Formula	Symmetry	System	Functional	Frequency below which heat is carried in 100 nm grains (50%) [cm-1]	Frequency below which heat is carried in 100 nm grains (90%) [cm-1]
CuAlTeSe	I212121	at 300 K	r²SCAN	43	93
Th2N2Te	I4/mmm	at 600 K	r²SCAN	93	442
tetragonal NbTaCu6S8	P-4m2, #115	absolute temperature 300 K	r²SCAN	49	78
monoclinic Ru2GaSr6O12	C2/m, #12	absolute temperature 600 K	r²SCAN	67	248
orthorhombic CdHg2Te2S	Cmc21, #36	absolute temperature 300 K	r2SCAN+rVV10	40	79
WMo3Te2Se2S4	P3m1	at 600 K	r2SCAN+rVV10	98	150
monoclinic Pb2SrO2Se	P21/m, #11	absolute temperature 300 K	r²SCAN	47	437
tetragonal MnCu2SiTe4	I-42m, #121	absolute temperature 300 K	r2SCAN+rVV10	44	96
monoclinic PdLa2CaO6	P21/c, #14	absolute temperature 300 K	r²SCAN	64	195
monoclinic BiTeSe	C2/m, #12	absolute temperature 300 K	r2SCAN+rVV10	31	78
MgAl2GeN4	I-42m	at 300 K	r²SCAN	176	389
monoclinic Fe4NiMgO8	C2/m, #12	absolute temperature 600 K	r2SCAN+U	103	262
SbO2F	C2/c	at 300 K	r²SCAN	98	216
tetragonal ZnMg6CaO8	P4/mmm, #123	absolute temperature 300 K	r²SCAN	143	384
monoclinic Ga2InBiS6	C2/c, #15	absolute temperature 300 K	r²SCAN	34	194
monoclinic gold monosulfide (AuS)	C2/m, #12	absolute temperature 300 K	r2SCAN+rVV10	90	141
monoclinic Cr3KS5	C2/m, #12	absolute temperature 600 K	r²SCAN	89	196
monoclinic CaSrBa2S4	P2/m, #10	absolute temperature 600 K	r2SCAN+rVV10	54	127
melilite-type ZnSr2Ge2OS6	-	absolute temperature 300 K	r²SCAN	43	117
trigonal ScMgRbCl6	P-31c, #163	absolute temperature 300 K	r2SCAN+rVV10	36	153
orthorhombic ScTeO3F	Pnna, #52	absolute temperature 600 K	r²SCAN	76	373
Ca2LaRuO6	Pc	at 300 K	r²SCAN	57	267
orthorhombic MnGdCsSe3	Cmcm, #63	absolute temperature 300 K	r2SCAN+rVV10	50	140
orthorhombic MoHoB4	Pbam, #55	absolute temperature 300 K	r²SCAN	108	397